DFT results

HSE06 (relaxed in HSE06) gives self-trapped holes (a peroxide at charge +2) in amorphous In-Ga-Zn oxide (In:Ga:Zn = 3:2:1) (on atoms within a few Å of an O site at the top of the valence band, originally bonded to Zn at 1.90 Å, In at 2.08 Å, In at 2.10 Å, Fermi level at the conduction band minimum, against the perfect film) (remark: a learned potential made the glass; not checked against measurements, and a related check on crystals missed; one site in one model) a formation energy (charge +2) of 2.87 eV and a formation energy (charge +1) of 1.71 eV. RPBE on rescaled r2SCAN geometries gives an interstitial oxygen atom paired with a substitutional sulfur atom on the copper site in Cu (copper) in No. 225 (pair at 3.19 Å in a cell of 108 lattice sites, no bridging host atoms, 6 Cu in the first shell of O) (remark: not checked against measurements) a binding energy (positive if they attract) of 0.218 eV. one-shot HSE06 on r2SCAN+rVV10 orbitals and geometries gives a free-standing (101) slab of polar orthorhombic (Pca21) ZrO2 with 8 cation layers (c as polar axis, positive polar surface functionalized with OH⁻ and negative one with H⁺, areal density 2 per 37 Å² each) (remark: not checked against measurements; includes the effect of the field from its faces' net charge; it may have no barrier to the lower form; only metastable) an excess energy per surface area (mean of both faces, relative to the crystal and free H2O at 0 K) of 0.994 J/m², an energy relative to the bulk monoclinic (P21/c) phase and free H2O at 0 K of 349.9 meV per cation and an energy change from the bare film (per pair of charges put on the faces, taking up H2O, negative if favorable) of -1.820 eV. ωB97M-V/SMD//B3LYP-D4 with no outer waters predicts that the aqueous conversion of [Ta(C4H4O5)(OH)3(H2O)] (distorted octahedral, singlet, ligand bound by 1 alcohol O and 1 carboxyl O, protonated at carboxyl O) to [Ta(C4H4O5)(OH)3] (octahedral, singlet, ligand bound by 1 alcohol O and 2 carboxyl O, protonated at carboxyl O) (balanced by liquid water; ligand, in any protonation state: L-malate) (remark: not checked against measurements) has a standard Gibbs energy change at 25 °C of -1.2 kJ/mol. r2SCAN-D4//ωB97X-D3(BJ) predicts that the gas-phase dissociative electron attachment e⁻ + Hf(NH2)3(NMe2) → Hf(NH2)2(NMe2)⁻ + NH2 (remark: not checked against measurements) has a thermochemical threshold energy at 0 K of 4.24 eV. PBEsol ΔSCF on r2SCAN+rVV10 geometries predicts that a Cl atom (bonded to 3 Mo of the surface; one of 2 alike) of reacted SOCl2 (split into S (on Mo), O (on Mo) and 2 × Cl (on Mo)) on bare Mo(110) slab (surface concentration Γ = 0.89 nm⁻²) (remark: not checked against measurements; other products may be lower) has a core-level Cl 2p3/2 binding-energy shift (relative to Cl bonded to S in gaseous SOCl2, after adding the adsorbate-free surface's work function) of -2.27 eV. RPBE//rev-vdW-DF2 gives the SiCl2F2* ⟶ SiCl2F* + F* dissociation on the mixed Ru/Si-terminated (110) facet of RuSi (CsCl type) (remark: DFT didn't follow the whole path) an energy of the transition state relative to the gas-phase reactant of 1.48 eV. HSE06 on r2SCAN geometries gives an O atom (bonded to 1 In, 1 Ga and 1 Zn; to 2 In, 1 Ga and 1 Zn without the defect; 2.64 Å from the defect) at an O vacancy holding one H (charge +1; as H on metal; the missing O was bonded to 2 In and 1 Zn; nearest metals In at 2.0 Å, In at 2.2 Å, Zn at 2.6 Å, Ga at 3.4 Å and Ga at 3.6 Å) in amorphous InGaZnO4 (remark: such values missed their lab check; a learned potential made the glass; includes a lasting rearrangement of the glass) a quadrupole coupling C_Q of ¹⁷O of 4.15 MHz.